{"compound": "tetragonal silver aluminate", "space_group": "I-42d, tetragonal", "method": "r²SCAN", "softest optical mode frequency at q = 0 (negative if unstable) [cm^-1]": 59.60}
{"compound": "trigonal Bi4S3OCl4", "space_group": "P3m1, trigonal", "method": "BEEF-vdW", "formation energy per atom [eV per atom]": -0.83}